DFT results

PBEsol ΔSCF on r²SCAN+rVV10 geometries run on OH-terminated amorphous HfO₂ (6.7 OH nm⁻²), Zr atom (bonded to 3 N and 5 C, and to O of the surface) of intact adsorbed ZrCp(NMe2)3, coverage 0.84 per nm² (remark: its lab check passed, but had no case like this; one small patch, and a learned potential made the glass; its calibration, in a metal, may not carry over; a bond of the surface opens; less sure for a transition metal in a compound) finished: Zr 3d5/2 XPS binding energy referred to the vacuum level of the surface before adsorption and calibrated to a single measured peak = 184.96 eV
LC-ωPBE-D3(BJ)/SMD//B3LYP-D4 run on aqueous-phase oxidation of InCl₂(H₂O)-SbH₂ (a model cluster for InSb) with Br₂ at the In-Sb bond, 3 further explicit waters, etchant at 1 mol/L, one-step oxidation (remark: this method missed its lab check; the change with temperature is unreliable; rough, as its top isn't a saddle; B3LYP-D4 and ωB97M-V disagree, so the saddle may be misplaced; the metal has fewer neighbors than in many solids, so may react far more easily than its film; the metal may hold too few waters; ωB97M-V's barriers on metals are below measured ones) finished: decadic logarithm of the Eyring–Polanyi rate per bond in s⁻¹ at 80 °C with etchant at 1 mol dm⁻³ = 4.2